Computed values

Calculations on Zr3NiRh2Ga3 [P-62m, #189] with r²SCAN yield a mean Bader charge on zirconium atoms of 1.63 e, a mean Bader charge on nickel atoms of -0.91 e, a mean Bader charge on rhodium atoms of -1.64 e and a mean Bader charge on gallium atoms of -0.23 e.
Calculations on Nb4FeC2 [Cmcm, #63] with r²SCAN yield a mean Bader charge on niobium atoms of 1.23 e, a mean Bader charge on iron atoms of -1.14 e and a mean Bader charge on carbon atoms of -1.89 e.
With r²SCAN, we obtain for Pd5PtAs [P4/mmm, #123] a Pd 4d PDOS at EF (states/eV/Pd atom) of 0.43, a Pt 5d PDOS at EF (states/eV/Pt atom) of 0.68, an As 4s PDOS at EF (states/eV/As atom) of 0.083 and an As 4p PDOS at EF (states/eV/As atom) of 0.38.
With r²SCAN, we obtain for BaIn2 [P63/mmc] a stiffness coefficient c11 of 70.3 GPa, a stiffness coefficient c12 of 27.5 GPa, a stiffness coefficient c13 of 19.0 GPa, a stiffness coefficient c33 of 43.3 GPa and a stiffness coefficient c44 of 35.6 GPa.
With r²SCAN, we obtain for Ca2RhPd [P4/mmm, #123] a ΔEf of -0.48 eV/atom.
With r²SCAN, we obtain for La2ZnIn3 [Cm, #8] a Vzz(Zn) of 2.05 ×10²¹ V/m², a zinc electric field gradient (EFG) asymmetry parameter of 0.02, an abs(CQ) for Zn of 6.04 MHz and a highest Zn NQR frequency of 1.81 MHz.
Calculations on CsCrP2Se2S5 [C2] with r2SCAN+rVV10 yield a highest spin moment in any atom-centred sphere of 2.74 μB.
With r²SCAN, we obtain for GeNb3O6 [P63/mcm] a Vzz(Ge) of -5.56 ×10²¹ V/m², a germanium electric field gradient (EFG) asymmetry parameter of 0.00, an abs(CQ) for Ge of 26.3 MHz, a highest Ge NQR frequency of 4.39 MHz, a Vzz(O) of 2.71 ×10²¹ V/m² and an oxygen electric field gradient (EFG) asymmetry parameter of 0.81.
Calculations on Hf2BTe [R-3m, #166] with r²SCAN yield a reflectivity for light of wavelength 450 nm of 39 %, a reflectivity for light of wavelength 550 nm of 35 %, a reflectivity for light of wavelength 633 nm of 42 % and a reflectivity for light of wavelength 650 nm of 43 %.
Experiment gives Na2UF6 (α, cubic fluorite, Fm-3m) a density of 5.08 g/cm³ (X-ray diffraction). With r2SCAN+U, we obtain for Na2UF6 [P-3, #147] a G of 33.3 GPa, a Young's modulus E of 84.8 GPa, a Poisson's ratio ν of 0.27, a theoretical density of 5.75 g/cm³, a modulus of hydrostatic compression of 62.5 GPa and a universal anisotropy index (5G_V/GR + KV/KR − 6) of 0.13.
With r2SCAN+rVV10, we obtain for C14H19N3 [P21, #4] a C–H nearest-neighbor distance of 1.08 angstrom, a C–N nearest-neighbor distance of 1.32 angstrom and a first-neighbor distance r(C–C) of 1.37 angstrom.
Calculations on HfTi2Ni9 [P4/mmm] with r²SCAN yield a Hf 5d PDOS at EF (states/eV/Hf atom) of 0.058, a Ti 3d PDOS at EF (states/eV/Ti atom) of 0.27 and a Ni 3d PDOS at EF (states/eV/Ni atom) of 0.069.